Computed values

[r²SCAN+rVV10 shifted to the HSE06 gap] Mg2TeSe in R3m: calculated excess of the optical onset over the energy gap = 0.53 eV, threshold energy for direct absorption of 10 per micrometer = 4.44 eV, absorption coefficient at 589 nm from direct transitions = 0.00 per μm, theoretical maximum power conversion efficiency of a 0.5 μm thick solar cell from direct absorption = 5.4 %
[r²SCAN+rVV10 shifted to the HSE06 gap] Ge2SiAs3 in C2/m, no. 12: calculated excess of the optical onset over the energy gap = 0.46 eV, threshold energy for direct absorption of 10 per micrometer = 2.31 eV, absorption coefficient at 589 nm from direct transitions = 5.1 per μm, theoretical maximum power conversion efficiency of a 0.5 μm thick solar cell from direct absorption = 19.9 %
[r²SCAN+rVV10 shifted to the HSE06 gap] Cs2KP in P63/mmc: calculated excess of the optical onset over the energy gap = 0.41 eV, threshold energy for direct absorption of 10 per micrometer = 1.62 eV, absorption coefficient at 589 nm from direct transitions = 67 per μm, theoretical maximum power conversion efficiency of a 0.5 μm thick solar cell from direct absorption = 18.1 %
[r²SCAN+U shifted to the HSE06 gap] MgTi3V5O16 in P1, no. 1: calculated excess of the optical onset over the energy gap = 0.26 eV, threshold energy for direct absorption of 10 per micrometer = 1.56 eV, absorption coefficient at 589 nm from direct transitions = 19 per μm, theoretical maximum power conversion efficiency of a 0.5 μm thick solar cell from direct absorption = 24.6 %